- Sn(CH3)2I2 + HI → Sn(CH3)I3 + CH4 protolysis transition state in the gas phase, via the spin-singlet route: ωB97X-D3(BJ) length of the breaking Sn–C bond 2.29 Å, Sn-C Mayer bond order (breaking bond) 0.70, length of the breaking H–I bond 1.95 Å, H-I Mayer bond order (breaking bond) 0.49, r(Sn–I) for the bond being formed 3.23 Å, Mayer bond order of the forming Sn-I bond 0.35